Simulation summary

compound	space group	case	functional	remark	E$_{vac}$ − E$_{VBM}$ [eV]	measured
NaMnFeO$_4$	Pmmn, #59	(0 1 0) face	DFT-r2SCAN	-	2.02	-
Y4In2Se7	P21/m	(001) surface	r²SCAN+rVV10	-	5.70	-
lithium scandate (LiScO$_2$)	R-3m, #166	(0001) face	DFT-r2SCAN	-	4.47	-
tin dioxide (SnO$_2$)	Pbcn, #60	(1 1 0) face	r²SCAN+rVV10	-	7.25	SnO2 (P42/mnm): ionisation energy 8.6 eV
Zn2GeO4	R-3	(21-31) surface	DFT-r2SCAN	-	6.80	-
Ca2Ga2O5	Ima2	(010) surface	DFT-r2SCAN	-	6.23	-
KSr4GaAs2Te3	P42/m	(120) surface	r²SCAN+rVV10	-	3.68	-
Be$_2$Co$_4$Al$_2$O$_{11}$	C2/c, #15	(0 0 1) face, spin-restricted	DFT-PBEsol	-	5.17	-
YNb$_3$Se$_6$	P6$_3$22, #182	(0001) face	DFT-r2SCAN	-	2.18	-
Sr$_2$Cu$_2$ZrSe$_5$	C2/m, #12	(1 0 -1) face	DFT-r2SCAN	-	4.84	-
CsDyTe$_4$	P4/nbm, #125	(0 0 1) face	r²SCAN+rVV10	4f levels left out	1.10	-
SrGdO$_2$F	Pnma, #62	(1 2 1) face	DFT-r2SCAN	-	4.82	-